Calculated properties

Formula & System & Theory & Remark & Relative energy (rutile = 0) [meV per formula unit] \\
\hline
Y-doped anatase TiO$_{2}$ with 2 Y substituting for Ti and 1 oxygen vacancy per 12 formula units & most favorable arrangement found, no external stress & LDA & the same calculation in r2SCAN+rVV10 missed its lab check; the rutile cell can't hold a distortion that may lower it; these methods wrongly put other TiO2 phases below rutile & -38.6 \\
brookite TiO2 with 1 Hf for Ti in 16 formula units & stress-free & HSE06 on r2SCAN+rVV10 geometries & the same calculation in r2SCAN+rVV10 missed its lab check; these methods wrongly put other TiO2 phases below rutile; the brookite cell's phonons weren't tested & -44.6 \\